Simulation summary

(101) surface of α-cristobalite SiO₂ with a single-silanol density of 4.9 nm⁻², C atom (bonded to H and 3 C; one of 3 alike) of intact adsorbed Al(iBu)3, surface coverage 0.61 nm⁻² by r2SCAN ΔSCF on r2SCAN+rVV10 geometries (remark: its lab check passed, but had no case like this) → C 1s core-electron binding energy (CEBE) from the adsorbate-free substrate's vacuum level on a scale anchored to one measured line 289.71 eV